We ran B2GP-PLYP-D3(BJ)//ωB97X-D3(BJ) on the electron-induced dipolar dissociation of gaseous SnFBr2 into Br⁻ and SnFBr⁺ (remark: not checked against measurements) and found that its thermochemical onset at 0 K is 8.12 eV.
When a Cl atom (bonded to 3 Mo of the surface; one of 3 alike) of reacted SiCl4 (split into ClSi (on Mo) and 3 × Cl (on Mo)) on bare Mo(110) slab (coverage 0.89 per nm²) is calculated with r2SCAN+rVV10 (remark: other products may be lower), the min. Cl-Mo bond length (to surface) is 2.45 Å, the longest Cl–Mo bond length to the surface is 2.62 Å and the z − z(top heavy atom of the adsorbate-free surface) is 2.0 Å.
When an O atom (bonded to 1 In, 1 Ga and 1 Zn at 1.81 to 2.13 Å) in amorphous InGaZnO4 with a low mass density of 4.75 g cm⁻³ (defect-free, quenched sample 1) is calculated with LAK on r2SCAN geometries (remark: such values missed their lab check; a learned potential made the glass), the ¹⁷O NMR quadrupolar coupling parameter C_Q is 5.19 MHz.
We ran RPBE//rev-vdW-DF2 on SiFN(CH3)2* dissociation to N(CH3)2* and SiF* on the silicon-terminated hexagonal MoSi2(10-11) surface (remark: no saddle was found on the path) and found that its top of the proposed energy profile, referenced to the adsorbed reactant is 0.43 eV.
When the reaction N-H* + Mo(NMe2)4 → N-Mo(NMe2)3* + HNMe2 (Mo(NMe2)4 = tetrakis(dimethylamido)molybdenum) on AlN(0001) with every outermost Al atom capped, 75% by NH2 and 25% by NH3 (1.00 nm² cell) is calculated with rev-vdW-DF2//r2SCAN+rVV10 (remark: r2SCAN+rVV10 missed its lab check on barriers; a lower path may exist; crowded by its periodic images; its electronic state is in doubt; the polar slab has an unscreened field), the activation barrier relative to the adsorbed state is 1.64 eV and the apparent barrier (transition state vs. separated reactants) is 1.07 eV.
When a Hf atom (bonded to 6 O at 1.94 to 2.58 Å; 2.3 Å from the defect's centre; 1.0 Å into the monoclinic HfO2 from the interface) at an O vacancy (charge 0; 2.6 Å into the monoclinic HfO2 from the interface) in a stack of m-phase HfO2(001) on an amorphous SiO2 layer is calculated with HSE06 ΔSCF (remark: atoms' shifts narrowly missed their lab check; one small model of the interface; the frozen core made Hf's shifts 21% too large in test molecules), the shift in the hafnium 4f binding energy from its average in the interior of the monoclinic HfO2 in the structure without the defect is -0.62 eV.
We ran RPBE on r2SCAN geometries on Ru on Ti's site in amorphous TiB2 (mean over sites) (remark: not checked against measurements; a learned potential made the glass; some hops differ from the host atom's; sites were chosen for an easy hop of the host's atom) and found that its E_bind to an adjacent Ti vacancy (> 0 for attraction) is -0.01 eV and its relative activation energy for vacancy hopping vs Ti (barrier difference less binding) is -0.06 eV.
We ran transition-state theory on r2SCAN+rVV10 on a single Cu adatom on TiN(111) with 1 ML of O occupying the sites of the next N layer (remark: this method missed its lab check on barriers; an idealized termination; only a scale, as the barrier is under 3 kT) and found that its surface-diffusion hop rate per path, lowest-barrier direction, 400 °C is 1.7e+11 s⁻¹.
We ran PBE0-D3(BJ) on gaseous GeHBr3 and found that its Ge-H bond distance, center to ligand is 1.520 Å, its Ge-Br bond distance, center to ligand is 2.280 Å, its IAO atomic charge at the Ge center is 0.70 e and its QTAIM atomic charge q(Ge) at the central atom is 1.57 e.
We ran transition-state theory on HSE06-D3(BJ)//r2SCAN+rVV10 on the reaction RuEt(CO)2* + H2 → RuH(CO)2* + C2H6 (with further changes of bonds) on Si(100)-(2×1), with one H on each dimer atom, carrying the product of Si-H* + RuCpEt(CO)2 → Si-RuEt(CO)2* + CpH (1.18 nm² cell, gas at 10 Pa) (remark: not checked against measurements; a lower path may exist) and found that its log10 of the reactive sticking probability at 250 °C is -2.7.
When the reaction Al(acac)Cl* → AlCl* + acac* on Al-terminated θ-CuAl2(001) (acac: acetylacetonate) is calculated with RPBE//rev-vdW-DF2 (remark: the surface itself rearranges; DFT didn't follow the whole path), the activation energy from the adsorbed reactant is 0.79 eV.
When OH adsorbate on θ-TaN(0001) with 100% NH occupancy of the next N layer sites (coverage 1.12 per nm², reacted: OH2 (with H from the surface, unbound)) is calculated with vdW-DF2 (remark: not checked against measurements; an idealized termination; other products may be lower), the reactive adsorption energy relative to the gas-phase molecule (negative = exothermic) is -2.41 eV.
We ran harmonic transition-state theory on RPBE//rev-vdW-DF2 on the elementary step CF4* + * → CF3* + F* on Ir(211) (remark: the barrier may be too low, as DFT didn't follow the whole path) and found that its base-10 logarithm of the forward reaction rate constant in s⁻¹ at 200 °C is -3.2, its base-10 logarithm of the forward reaction rate constant in s⁻¹ at 300 °C is -0.2, its base-10 logarithm of the forward reaction rate constant in s⁻¹ at 400 °C is 1.9, its base-10 logarithm of the per-site reverse rate constant in s⁻¹ at 300 °C and unit coverages is -5.6 and its log10 of the reactive uptake coefficient per gas-surface collision at T = 300 °C is -15.9.
We ran optB88-vdW//rev-vdW-DF2 on the reaction cyclo[C(CH3)(SiI)CHCHCHCH]* → cyclo[C(CH3)(Si)CHCHCHCH]* + I* on Si-terminated PtSi(011) (axes b < a < c) (remark: not checked against measurements) and found that its ΔE_r (each adsorbed species calculated separately) is -0.33 eV.
We ran HISS on interstitial F in amorphous In-Ga-Zn oxide (In:Ga:Zn = 3:2:1) (at a site where it rests at charge -1 as a fluoride ion, with F bonded to In at 2.14 Å, In at 2.26 Å, Ga at 2.31 Å, Fermi level at the conduction band minimum, against ½F2) (remark: a learned potential made the glass; not checked against measurements; one site in one model) and found that its energy of formation for charge state -1 is -3.01 eV.
We ran DLPNO-CCSD(T)/CBS//B3LYP-D4 plus ωB97M-V/SMD solvation on the Si-Si bond-breaking attack of HF2⁻(aq) on the Si(SiH3)(OH)F-SiH3 cluster model of silicon (3 further explicit waters, etchant at 1 mol/L, associative path) (remark: this method missed its lab check) and found that its Gibbs energy of activation at 25 °C taken as the largest increase from the reactants or any preceding minimum is 61.9 kJ mol⁻¹ and its log10 of the Eyring rate constant per bond (s⁻¹) at 25 °C and 1 M etchant is 1.9.
We ran LAK on r2SCAN geometries on an O atom (bonded to 4 Zn; 3.11 Å from the defect) at an O vacancy holding one H (charge -1; as H on metal; the missing O was bonded to 1 In and 3 Zn; nearest metals Zn at 1.8 Å, Zn at 2.2 Å, In at 2.3 Å, Zn at 2.5 Å and Zn at 3.1 Å) in amorphous In-Zn oxide (In:Zn = 1:5) (remark: such values missed their lab check; a learned potential made the glass; it may ionize in a larger cell; metals trap two of the electrons, and in HSE06 such forms are almost never as stable as charge +1) and found that its ¹⁷O NMR quadrupolar coupling parameter C_Q is 1.46 MHz.
We ran r²SCAN on Al (Fm-3m) (under a constant hydrostatic pressure of 8 GPa, in tension along [111], other stresses relaxed, stress and strain counted from the hydrostatic state) (remark: past the first instability in r2SCAN) and found that its length of the most stretched Al–Al bond at 20% tensile strain is 3.106 Å, its length of the most stretched Al–Al bond at 22.5% tensile strain is 3.153 Å, its length of the most stretched Al–Al bond at 25% tensile strain is 3.201 Å, its length of the most stretched Al–Al bond at 27.5% tensile strain is 3.249 Å, its length of the most stretched Al–Al bond at 30% tensile strain is 3.298 Å and its length of the most stretched Al–Al bond at 32.5% tensile strain is 3.346 Å.
When a P_Ge center in orthorhombic germanium(II) selenide (with the pure elements as reservoirs) is calculated with r2SCAN+rVV10 with HSE06 band edges (remark: not checked against measurements), the formation energy for E_F in the middle of the band gap is 1.13 eV and the q minimizing the formation energy E_f(q) at E_F = E_g/2 above the VBM is 1 e.
We ran r²SCAN on the junction of two (111)-oriented face-centered cubic rhodium crystals separated by 2 atomic planes of (110)-oriented body-centered cubic molybdenum (listed from the bottom up, matched at 6:5:6 surface cells, strained by up to 3%, each crystal's close-packed rows turned from the last one's by 19° then 19°, the two leads twinned) (remark: an idealized interface) and found that its interface distance d_int between Mo and the bottom Rh is 2.25 Å and its shortest Rh–Mo bond length between the bottom Rh and the Mo film is 2.41 Å.
We ran r2SCAN+rVV10 on the reaction C3H7Cl2Si* + H2O → C3H8Cl2Si + OH* at a full inhibitor layer of trichloro(propyl)silane (bound by Si(nPr)Cl3 → SiC3H7Cl2* + Cl*; 2.0 per nm²) on Cu(111) (clean surface) (1.48 nm² cell) (remark: this method missed its lab check on layers' densities and losses) and found that its apparent barrier (transition state vs. separated reactants) is 0.80 eV, its reaction energy to the adsorbed products, relative to the separated reactants is 0.07 eV, its overall energy change of reaction from isolated reactants to isolated products is 0.85 eV and its reaction energy for desorption of the gaseous product is 0.78 eV.
We ran LAK on r2SCAN geometries on hexagonal SiC (4H, P6₃mc) with 3.0×10²¹ P atoms/cm³ occupying 6.25% of the Si positions (periodic array of neutral dopants, site beside 4 C (quasi-cubic), at the undoped r2SCAN lattice, site symmetry 3m, no spin-orbit coupling) (remark: the same calculation in HSE06 missed its lab check; another form is close in energy, and other methods may prefer it) and found that its computed bandgap shift upon doping, measured between the host-like band edges is -0.089 eV.
We ran HSE06//r2SCAN+rVV10 on the reaction O(surface) + 2 HF(g) → 2 F(surface) + H2O(g) on clean (101) surface of anatase TiO2 with 1.7 O nm⁻² exchanged for F at a ratio of 2 F per O (1.16 nm² cell) (remark: not checked against measurements) and found that its average reaction energy from zero to this coverage is -1.34 eV and its mean energy change of the reaction on going from 0.9 nm⁻² to this coverage is -1.36 eV.
We ran GGA-PBEsol on pseudomorphic Cu on Pt(111) (remark: the same calculation in r2SCAN+rVV10 missed its lab check on wetting) and found that its differential formation energy per atom of monolayer 1, unstrained bulk metal reference (wetting if negative) is -0.08 eV, its layer-resolved formation energy per atom, ML 2, relative to unstrained bulk metal is 0.05 eV, its layer-resolved formation energy per atom, ML 3, relative to unstrained bulk metal is 0.14 eV, its change in surface energy on adding the first monolayer, relative to the bulk metal is -0.18 J/m², its first-layer binding energy per atom with respect to isolated gas-phase atoms (positive if bound) is 4.15 eV and its first-monolayer subsurface energy relative to the surface overlayer, per atom (negative if burial is favoured) is -0.34 eV.